Calculated properties

We ran WC on a neutral S vacancy in LiCrSSe [R3m] (28-atom cell, from the pure elements) (remark: doubtful: it includes the strain energy of another functional's geometry) and found that its formation energy is 3.32 eV.
We ran DFT-r2SCAN on a neutral Al vacancy defect in InAlPSb [R3m, #160] (28-atom cell, from the pure elements) (remark: doubtful) and found that its formation energy is 3.26 eV.
We ran DFT-r2SCAN on a neutral S vacancy defect (next to 1 Mo and 2 Re) in a sheet of MoReS₄ (36-atom cell, from the pure elements) (remark: doubtful: it includes the strain energy of another functional's geometry) and found that its formation energy is 0.60 eV.
We ran PET-OMat-S (machine-learned potential) on a neutral N vacancy defect in rock-salt ScN (32-atom cell, Sc-rich) and found that its formation energy is -0.48 eV.